First-principles data

Q: What does LDA give for Pt2BiN3 [P21]?
A: The calculated VBM–CBM gap is 0.00 eV.

Task: estimate the LDA result for Pb$_{3}$HgSe$_{2}$Te$_{2}$ [Cmmm] (+2.4% biaxial strain in the (010) plane).
Answer: calculated VBM–CBM gap 0.00 eV

Task: estimate the HSE06 result for Li$_{2}$O [P4$_{2}$/mnm].
Answer: calculated VBM–CBM gap 5.24 eV
In experiments on Li2O (Fm-3m), the band gap is 8.0 eV (single crystal).

Task: estimate the r²SCAN result for Ir8Fe [I4/mmm].
Answer: calculated VBM–CBM gap 0.00 eV

Q: What does PBEsol+DMFT give for Pd$_{2}$Co$_{3}$ [P4/mmm] (on the lattice of Co3Ni2)?
A: The calculated VBM–CBM gap is 0.00 eV.

Task: estimate the revTPSS result for SnCdTlKTe$_{4}$ [I222].
Answer: calculated VBM–CBM gap 1.07 eV

Task: estimate the PBEsol+SOC result for LaRuSi2 [Cmcm].
Answer: calculated VBM–CBM gap 0.00 eV

Task: estimate the v2-sregTM result for CrNb$_{3}$C$_{2}$N$_{2}$ [P3m1] (spins alternating (0001) planes).
Answer: calculated VBM–CBM gap 0.00 eV

Task: estimate the HSE06 result for CaB$_{4}$O$_{7}$ [Cmcm] (+2.4% biaxial strain in the (001) plane).
Answer: calculated VBM–CBM gap 8.48 eV

Task: estimate the vdW-DF-cx result for Rb2Ge3Te5 [C2/m].
Answer: calculated VBM–CBM gap 0.00 eV

Task: estimate the TM result for AlGaS2Te [Pmm2] (+3% shear strain between [100] and [001]).
Answer: calculated VBM–CBM gap 2.45 eV

Task: estimate the HSEsol+SOC result for In$_{2}$AuCuPd$_{6}$ [P-1] (-0.8% biaxial strain in the (001) plane).
Answer: calculated VBM–CBM gap 0.00 eV